First-principles data

- Pt2S3 (R-3m): optB86b-vdW formation energy per atom -0.37 eV/atom